Calculated properties

unsupported 6-cation-layer (001) slab cleaved from ferroelectric o-ZrO2 (Pca21), polar axis c, 1×2 cell, with 2 × (OH⁻ added on the positive face and H⁺ added on the negative face), doped with 2 Gd for Zr and 1 O vacancy per 53 Å² cell, dopants in the outermost cation layer at the polarization's positive face by r²SCAN+rVV10 (remark: not checked against measurements; includes a lasting rearrangement of the host; sensitive to the arrangement of H) → ΔE_vac(doped) − ΔE_vac(undoped) with ΔE_vac taken as positive minus negative polar face 0.10 eV
monoclinic hafnium dioxide, (C(O) + Ti(Hf)) complex, charge +1, spin 1/2, on the O site with 3 Hf at a mean 2.08 Å, about C1 symmetry, nucleus: Ti with 1 C at 1.96 Å and 6 O at 1.99 to 2.23 Å, part of the defect, 1.96 Å from the atom with the most spin by PBEsol on HSE06 geometries (remark: this charge is never the stable one) → site spin magnetisation (Voronoi-cell integration) 0.144 electrons
amorphous 2:1:2 indium-gallium-zinc oxide, O atom (bonded to 2 Ga and 1 Zn; 2.60 Å from the defect) at interstitial H (charge -1; as H on metal; nearest metals Ga at 1.7 Å, In at 1.8 Å, Zn at 3.0 Å, In at 3.0 Å and Zn at 3.1 Å) by r2SCAN (remark: not checked against measurements; a learned potential made the glass; usually not the lowest form at this charge; includes a lasting rearrangement of the glass; without the cell's charged background, about 0.2 eV higher per unit of positive charge; with the core hole its sign may differ) → initial-state ΔBE(O 1s) vs. the O mean in the defect-free film -0.21 eV, change in the atom's initial-state O 1s binding energy on introducing the defect -0.20 eV
MoN in Pnma, C migration by the interstitial mechanism, at rest C takes a site of N and pushes that atom out, in the fastest direction, along [001], under 1 bar each of CH4 and H2, as if the solution stayed dilute and no compound formed by r²SCAN + harmonic transition-state theory (remark: not checked against measurements; the defect's cell may have distorted, which slightly raises its energy; a lower path may have been missed; reaching this path from the most stable site may cost more) → log₁₀[Φ/(atoms m⁻¹ s⁻¹)] at 100 °C -72.9, log₁₀[Φ/(atoms m⁻¹ s⁻¹)] at 400 °C -27.9, log₁₀[Φ/(atoms m⁻¹ s⁻¹)] at 800 °C -6.8
Mn_3 on low-temperature (α) cristobalite SiO2(101), 4.9 F·nm⁻², unreacted with the surface by rev-vdW-DF2 (remark: the same calculation in r2SCAN+rVV10 missed its lab check; the flat form isn't level) → ΔE(upright or heaped − flat-lying) -0.90 eV
hydroxylated (111)-oriented slab of bixbyite In2O3 with 3.4 bridged OH groups per nm², surface O atom (bonded to 3 In; accepting an H bond from N; 0.5 Å below the adsorbate-free surface's top heavy atom) beside reacted Hf(NMe2)4 (turned into C8H25HfN4 (with H from the slab, on In and O)), coverage 0.56 per nm² by r²SCAN on r²SCAN+rVV10 geometries (remark: other products may be lower) → O Bader charge (ground state) -1.26 e, Bader charge on O in the core-hole state, including the charge of the hole -0.80 e
(0001)-oriented β-Si3N4 with 6.0 NH2 and 6.0 NH surface species per nm², band of the symmetric C-H stretch of CH3 bonded to C (one mode per cell) at the reacting site after the step N-H* + Si(nPr)(OMe)3 → N-Si(nPr)(OMe)2* + MeOH, 1.5 nm² cell by PBEsol (remark: not checked against measurements; the product may have lower forms; rough, from few k-points) → integrated IR absorption intensity per cell, summed over both in-plane polarisations 34 km/mol
GaN(0001) surface with F at three-quarter coverage with respect to the top Ga layer, recoil ejection of F from the surface, kick along the outward normal to the F atom, which has 2 F-Ga bonds to the surface and lies 0.50 Å below the highest atom, 1.05 nm² cell at 0 K, one trajectory after a recoil of 6.17 eV by r²SCAN molecular dynamics → maximum restoring force on the F atom 3.00 eV/Å, displacement of F along the outward surface normal at the maximum restoring force 0.89 Å, polar emission angle as the F comes clear of the surface 7 degrees, in-plane kinetic energy of F on leaving the surface 0.01 eV, slab kinetic energy as the F atom clears the surface 0.25 eV, largest displacement of any substrate atom when the fluorine atom breaks free of the surface 0.15 Å
polar orthorhombic (Pca21) HfO2 with Sr on 3.12% of the cation sites and W on 3.12% of the cation sites, stress-free, one quasi-random Hf30SrWO64 cell, single domain, axis 1 the long one and 3 along the polarization as counted from fluorite by LDA (remark: not checked against measurements) → 33 component of the piezoelectric strain tensor d -2.7 pm/V, 31 component of the piezoelectric strain tensor d -2.4 pm/V, 32 component of the piezoelectric strain tensor d -1.6 pm/V, 15 component of the piezoelectric strain tensor d -1.8 pm/V, 24 component of the piezoelectric strain tensor d 8.1 pm/V, effective piezoelectric coefficient d33,f of a clamped film along c -4.06 pm/V
regular aluminum–oxygen bond near the interface of Al2O3 on GaN(0001), 1.1 Å into the amorphous Al2O3 from interface 2, the N face, (000-1), of GaN against Al2O3, total charge 0, reaction: among the atoms of Al-O + HF, a step that breaks Al-O and O-H and forms Al-O and O-H by r2SCAN (remark: one path at one site in one model; a more direct path may be much lower; more than one step, with one saddle converged; only H's modes are counted; not checked against measurements) → zero-point energy contribution to the forward reaction barrier for hydrogen (¹H) -0.079 eV, zero-point vibrational energy (ZPVE) correction to the forward barrier height, deuterium case -0.056 eV, ΔZPE of the reverse barrier with hydrogen -0.065 eV, ΔE_ZPE,rev (D) -0.046 eV, ZPE(final state) − ZPE(initial state), H isotope -0.015 eV, zero-point energy correction to the reaction energy, with deuterium -0.010 eV
amorphous gallium zinc oxide with an atomic Ga:Zn ratio of 1:1, O atom (bonded to 1 Ga and 3 Zn; 2.86 Å from the defect) at an O vacancy with one H 2.5 Å away (charge -1; as H on metal; the missing O was bonded to 1 Ga and 2 Zn; the metals nearest to the vacant site are Ga at 1.6 Å, Zn at 1.7 Å, Zn at 2.2 Å, Ga at 2.9 Å and Ga at 3.3 Å) by HSE06 on r²SCAN geometries (remark: such values missed their lab check; a learned potential made the glass; metals trap two of the electrons) → ¹⁷O quadrupolar coupling constant C_Q -2.05 MHz
the gas-phase protolysis SiHCl3 + CH3SH → SiCl3SCH3 + H2 by ωB97X-D3(BJ) → S(products) − S(reactants) at 298 K and 1 bar -41.8 J/(mol K), zero-point energy correction to the reaction enthalpy -13.1 kJ/mol
Zr(NMe2)4 adsorbed on fluorinated bixbyite Y2O3(111), with 3.1 bridging F per nm², coverage 0.52 per nm², intact by rev-vdW-DF2//r²SCAN+rVV10 (remark: not checked against measurements) → adsorption energy E_ads (negative = exothermic) -2.19 eV
monoclinic zirconium oxide in P21/c, monoclinic, (C(O) + Ge(Zr)) complex, charge +1, spin 1/2, on the O site with 4 Zr at a mean 2.21 Å, about C1 symmetry, nucleus: O with 3 Zr at 2.09 to 2.22 Å, 2.83 Å from the atom with the most spin by HSE06 (remark: this charge is never the stable one) → site-projected net spin of p character (PAW sphere) 0.005 electrons
diamond cubic silicon, (Pt(Si) + Sb(Si)) complex, charge 0, spin 1/2, about Cs symmetry, nucleus: Si with 1 Pt at 2.30 Å and 3 Si at 2.32 to 2.41 Å, 2.3 Å from the atom with the most spin, mean of 2 alike by PBEsol on HSE06 geometries → site spin magnetisation (Voronoi-cell integration) 0.046 electrons
zinc-blende SiC (3C, F-43m) with 3.12% Mg substitution on the C sublattice (1.5×10²¹ dopants/cm³), periodic array of neutral dopants, at the undoped r2SCAN lattice, site symmetry 3m, no spin-orbit coupling by HSE06 on r²SCAN geometries (remark: not checked against measurements; another form is close in energy, and other methods may prefer it; one dopant per cell can't show mixed charge states) → host-band free-carrier count per dopant 0.00